Crystal & Space group & Case & Method & Remark & Calculated band gap [eV] & lab value \\
\hline
Ru7In3 & C2/m, monoclinic & - & HSE12s & - & 0.00 & - \\
ScInS2 & R3m, rhombohedral & at 3 GPa & M06-SX & - & 0.87 & - \\
ZnGa2GeO6 & P-3m1, trigonal & - & HSE06+D3(BJ) & - & 0.91 & - \\
AuInGeSe2S2 & C2, monoclinic & - & r²SCAN & - & 1.14 & - \\
YbGa2Al2 & I4/mmm, tetragonal & - & HSE & 4f levels left out & 0.00 & - \\
Zr3InN2 & P6_3/mmc, hexagonal & at 12 GPa & r²SCAN & - & 0.00 & - \\
ZnAl4Sb4S & R3m, rhombohedral & - & rev-vdW-DF2 & - & 0.34 & - \\
B4 ZnO & - & +2.4% biaxial strain in the (10-10) plane, other dimensions held & rSCAN & - & 1.10 & unstrained ZnO (P63mc): band gap 3.2 eV (300 K) \\
TaNiGa & Cmcm, orthorhombic & -3% biaxial strain in the (010) plane & GGA-PBEsol & - & 0.00 & - \\
MgTiIrAl & F-43m, cubic & - & PBEsol+DMFT & - & 0.89 & - \\
Cu2ScInO4 & R-3m, rhombohedral & - & HSE & - & 1.95 & - \\
CaCdPH & P6_3mc, hexagonal & +1% biaxial strain in the (0001) plane & HSE & - & 1.93 & - \\
MnB4 & Pnnm, orthorhombic & +3% biaxial strain in the (100) plane, other dimensions held & PBEsol+DMFT & - & 0.00 & - \\
SnGePb4 & Cm, monoclinic & -3% uniaxial strain along [010] & GGA-PBEsol & - & 0.00 & - \\
Bi4Te4SeS & P2/m & - & PBEsol0 & - & 1.36 & - \\
CaYAu2Sn2 & P-3m1, trigonal & on the lattice of CaYCu2Sn2 & GGA-PBEsol & - & 0.00 & - \\